Calculated properties

SevenNet-l3i5 (machine-learned potential) run on Sc4Al3GaO12 in R3 (remark: doubtful: the cell and its end members may not have kept one structure) finished: enthalpy of mixing ΔH_mix from the R32 end members ScGaO3 and ScAlO3 = -0.080 meV per atom
DFT (PBEsol) run on Sc2AlGaO6 in R3 (remark: doubtful: the cell and its end members may not have kept one structure) finished: enthalpy of mixing ΔH_mix from the R32 end members ScGaO3 and ScAlO3 = -2.553 meV per atom